Computed values

* AlCo2Ge [P4/mmm, #123], in the unit cell of Co2AlSi: HSE12s electronic DOS in a window of about ±0.2 eV centered on the Fermi energy 0.219 states/eV per atom, degree of spin polarisation around EF -15.69 %, maximum local spin moment 1.145 Bohr magnetons
* Zr2MoTiSi4 [Pm]: HISS+SOC electronic DOS in a window of about ±0.2 eV centered on the Fermi energy 0.332 states/eV per atom
* MgSb2Zn2 [P-3m1, #164]: MS2 electronic DOS in a window of about ±0.2 eV centered on the Fermi energy 0.175 states/eV per atom
* Cr5Ti [C2/m, #12]: OFR2 electronic DOS in a window of about ±0.2 eV centered on the Fermi energy 0.654 states/eV per atom
* GaHfPt [P-6m2, #187]: mBEEF electronic DOS in a window of about ±0.2 eV centered on the Fermi energy 0.535 states/eV per atom, Fermi velocity averaged over the Fermi surface 4.988 10⁵ m/s
* CoPt2Sc3 [P4/mmm, #123]: LDA+SOC electronic DOS in a window of about ±0.2 eV centered on the Fermi energy 0.657 states/eV per atom, maximum local spin moment 0.005 Bohr magnetons
* CGe2Si2Zr [Imm2, #44], (100) in-plane biaxial strain of +3%: DFT-PBEsol electronic DOS in a window of about ±0.2 eV centered on the Fermi energy 0.335 states/eV per atom, average of the two in-plane principal stresses (tension taken as positive) 6.668 GPa
* AlGeSc2Si [Imm2, #44]: DFT-HSE06 electronic DOS in a window of about ±0.2 eV centered on the Fermi energy 0.400 states/eV per atom, modulus of rigidity (Hill average) 58.92 GPa, modulus of elasticity (Hill average) 147.6 GPa, polycrystalline Poisson's ratio ν (Hill average) 0.253, longitudinal sound velocity vl (polycrystalline) 6.653 km/s, shear sound speed (polycrystalline) 3.828 km/s
* Al5CoNi [Cm, #8]: DFT-r2SCAN electronic DOS in a window of about ±0.2 eV centered on the Fermi energy 0.456 states/eV per atom
* V4SnC2Se [P-6m2]: MS2 electronic DOS in a window of about ±0.2 eV centered on the Fermi energy 0.658 states/eV per atom
* CuNbRuW [P2/m, #10]: BEEF-vdW electronic DOS in a window of about ±0.2 eV centered on the Fermi energy 0.731 states/eV per atom, Fermi velocity averaged over the Fermi surface 4.380 10⁵ m/s
* Al4AuGa2La [P4/mmm, #123]: DFT-PBEsol electronic DOS in a window of about ±0.2 eV centered on the Fermi energy 0.244 states/eV per atom, modulus of rigidity (Hill average) 42.28 GPa, modulus of elasticity (Hill average) 109.7 GPa, C11 122.1 GPa, C12 69.23 GPa, C13 71.05 GPa
* BaGa2In2Mg4Sr [Amm2, #38]: MS-B86bl electronic DOS in a window of about ±0.2 eV centered on the Fermi energy 0.513 states/eV per atom
* AlCo2Mn [Fm-3m, #225], (111) in-plane biaxial strain of +2.4%: r2SCAN+rVV10 electronic DOS in a window of about ±0.2 eV centered on the Fermi energy 0.654 states/eV per atom, Fermi velocity averaged over the Fermi surface 1.900 10⁵ m/s, degree of spin polarisation around EF 13.08 %, maximum local spin moment 2.980 Bohr magnetons, total energy per atom referenced to zero strain 18.61 meV/atom, average of the two in-plane principal stresses (tension taken as positive) 10.26 GPa
* Y2AgC [R-3m]: AM05 electronic DOS in a window of about ±0.2 eV centered on the Fermi energy 0.906 states/eV per atom, Fermi velocity averaged over the Fermi surface 2.948 10⁵ m/s
* MoSeTe3Zr [P3m1, #156]: r2SCAN+SOC electronic DOS in a window of about ±0.2 eV centered on the Fermi energy 0.259 states/eV per atom